Calculated properties

* YScAlN3 (P3m1), -1% biaxial strain in the (0001) plane: HSEsol calculated E_g (direct) 2.486 eV
* ZrSiC2 (P3m1), +2.4% uniaxial strain along [11-20], other dimensions held: LDA (VWN) calculated E_g (direct) 0.985 eV